DFT results

formula; space group; system; method; cell parameter a [Å]; cell parameter along the b axis [Å]; c [Å]; average distance from the dopant site to its 8 nearest neighbors [Å]; volume change per atom [%]
Co2NiCuAl4; Pmm2; Rh substitutional on Co (Rh_Co) (site 1 of 2), 1 out of 8; r2SCAN meta-GGA; 2.839; 4.085; 8.211; 2.531; 1.201